compound; symmetry; case; functional; remark; result
rhombohedral Hf2Si3C3Sn2; R3m; fixed Pb2Si3C3Sn2 cell; LDA; -; density of states within about 0.2 eV of the Fermi level 0.478 states/eV per atom
tetragonal CrMoC2; P4/mmm; -; LDA; -; "density of states within about 0.2 eV of the Fermi level 0.749 states/eV per atom; mean Fermi velocity 3.036 10⁵ m/s; spin polarisation near the Fermi level 32.26 %; largest spin moment on one atom 1.409 μB"
orthorhombic ordered Hf0.5Zr1.5CGe; Cmm2; -; r2SCAN; -; density of states within about 0.2 eV of the Fermi level 0.758 states/eV per atom
orthorhombic Ag4Bi; Ccce; P = 1.5 GPa; PW91; -; density of states within about 0.2 eV of the Fermi level 0.315 states/eV per atom
hexagonal CdSiTe2; P-6m2; fixed CdSiSe2 cell; rev-vdW-DF2; doubtful; density of states within about 0.2 eV of the Fermi level 0.142 states/eV per atom
δ2-molybdenum mononitride; -; [1-100] axis strained uniaxially by -3%; LAK; -; "density of states within about 0.2 eV of the Fermi level 0.468 states/eV per atom; mean Fermi velocity 6.982 10⁵ m/s"
cubic LiZnAuSn; F-43m; -; r2SCAN; -; "density of states within about 0.2 eV of the Fermi level 0.216 states/eV per atom; mean Fermi velocity 11.27 10⁵ m/s"
fluorite-type PtGa2; Fm-3m; -; PBE; -; "density of states within about 0.2 eV of the Fermi level 0.419 states/eV per atom; mean Fermi velocity 9.734 10⁵ m/s; Drude plasma energy (mean over directions) 7.928 eV; resistivity times mean free path, ρλ (mean over directions) 8.300 10⁻¹⁶ Ω m²"